r2SCAN predicts that SSc<sub>6</sub>Se<sub>2</sub>Te<sub>3</sub> (space group No. 12) has a lightness in the CIE L*a*b* color space of 62, an a* of 10, a b* of 7 and a CIE 1976 a,b chroma of 12. r2SCAN predicts that B<sub>2</sub>CeRh<sub>3</sub> (space group No. 191) has a lightness in the CIE L*a*b* color space of 77, an a* of 3, a b* of 3 and a CIE 1976 a,b chroma of 4. r2SCAN gives CaPd2Ge2 (space group I4/mmm) a lightness in the CIE L*a*b* color space of 78, an a* of 1, a b* of 19 and a CIE 1976 a,b chroma of 19. r2SCAN predicts that Mn2VAl (space group Fm-3m) has a lightness in the CIE L*a*b* color space of 74, an a* of -2, a b* of -5 and a CIE 1976 a,b chroma of 6.